DFT results

solid Nb(acac)(OEt)4, P21/c molecular solid, 4 f.u. in each primitive cell, hypothetical packing borrowed from the analogous tantalum compound
functional: rev-vdW-DF2
remark: this method missed its lab check on differences between like compounds; this functional's sublimation energies depend on the pseudopotentials
static sublimation energy (no vibrations): 131.0 kJ/mol
sublimation enthalpy at 298 K (estimated as the static energy minus 2RT): 126.0 kJ/mol
energy to separate the crystal into unrelaxed molecules: 138.4 kJ/mol
energy change of a free molecule on relaxing from its shape in the crystal: -7.4 kJ/mol

bulk solid HgI2, molecular crystal, space group Cmc21, 2 formula units per primitive cell
functional: r2SCAN+rVV10//rev-vdW-DF2
remark: the same calculation in rev-vdW-DF2 missed its lab check on differences between like compounds
static sublimation energy (no vibrations): 89.9 kJ/mol
sublimation enthalpy at 298 K: 86.3 kJ/mol

sublimation Rh2(cod)2Cl2(s) → Rh2(cod)2Cl2(g), P21/c phase, molecular solid, 4 formula units in each primitive cell
functional: r2SCAN+rVV10//rev-vdW-DF2
remark: the same calculation in rev-vdW-DF2 missed its lab check on differences between like compounds
static sublimation energy (no vibrations): 148.0 kJ/mol
sublimation enthalpy at 298 K (estimated as the static energy minus 2RT): 143.1 kJ/mol

solid Zn(C8H11N2)(tBu) (C8H11N2 has SMILES CC(C)N=Cc1ccc[n-]1), P21/c phase, molecular solid, 4 formula units in each primitive cell
functional: r2SCAN+rVV10//rev-vdW-DF2
remark: the same calculation in rev-vdW-DF2 missed its lab check on differences between like compounds
static sublimation energy (no vibrations): 121.1 kJ/mol
sublimation enthalpy at 298 K (estimated as the static energy minus 2RT): 116.1 kJ/mol